Calculated properties

Compound & Symmetry & System & Method & Remark & Result \\
\hline
tungsten (W) & Im-3m & N atoms randomly occupying interstitial sites, c = 12.0/100 per lattice site & GGA-PBEsol & - & typical nearest-neighbor distance d(N–N) 3.50 Å; typical distance d(N–W) to the closest W atom 1.96 Å; typical nearest-neighbor distance d(W–W) 2.63 Å \\
ditantalum nitride (Ta$_{2}$N) & P-3m1 & random distribution of tantalum vacancies, 5% of Ta sites, equivalent to 3.0 per 100 total lattice sites & GGA-PBEsol & - & typical nearest-neighbor distance d(N–N) 3.04 Å; typical distance d(N–Ta) to the closest Ta atom 2.14 Å; typical nearest-neighbor distance d(Ta–Ta) 2.93 Å \\
amorphous-phase W$_{2}$N & - & quenched from the melt & GGA-PBEsol & a learned potential made the glass & typical d$_{NN}$(N–N) 2.64 Å; characteristic distance from N to its nearest W neighbour 2.01 Å; typical d$_{NN}$(W–W) 2.66 Å \\